Calculated properties

## hexagonal Be3N2, +3% biaxial strain parallel to (0001), zero out-of-plane strain
rMS-RPBEl results
hole mass (harmonic mean over directions): 0.747 m_e
energy relative to the unstrained cell: 20.42 meV/atom
mean in-plane stress, positive in tension: 15.08 GPa

## RbKNaSb (P-3m1)
TASK results
hole mass (harmonic mean over directions): 1.072 m_e

## alpha-HgS, at 0.5 GPa
LDA results
hole mass (harmonic mean over directions): 0.458 m_e

## lanthanum indium sulfide (LaInS2) (R-3m, rhombohedral)
GGA-PBEsol results
hole mass (harmonic mean over directions): 0.349 m_e

## CaOF (C2/m), +2.4% biaxial strain in the (001) plane
mBEEF results
remark: doubtful
hole mass (harmonic mean over directions): 7.472 m_e

## C9H5N (P-1, triclinic), -0.75% biaxial strain parallel to (001)
rVV10 results
hole mass (harmonic mean over directions): 3.333 m_e
energy relative to the unstrained cell: 0.076 meV/atom
mean in-plane stress, positive in tension: -0.162 GPa

## gold mercury indium sulfide (AuHg2InS4) (Pmn21, orthorhombic)
r²SCAN results
remark: doubtful
hole mass (harmonic mean over directions): 1.453 m_e

## C10H8Br2Cl2As2Pt (P-1, triclinic)
HSE06+D3(BJ) results
remark: doubtful: the k-points may have missed a band edge, or a crossing of bands
hole mass (harmonic mean over directions): 2.479 m_e

## CSe2 (P42/mnm)
HSE12 results
remark: doubtful
hole mass (harmonic mean over directions): 0.910 m_e

## Na3Ba3P2Bi (P-62m, hexagonal), at 3 GPa
GGA-PBEsol results
hole mass (harmonic mean over directions): 0.293 m_e

## Al6BAs7 (R3m, rhombohedral)
GGA-PBEsol results
hole mass (harmonic mean over directions): 0.177 m_e

## perovskite KZnF3 (Pm-3m, cubic), -1.2% biaxial strain parallel to (110)
WC results
remark: doubtful
hole mass (harmonic mean over directions): 1.109 m_e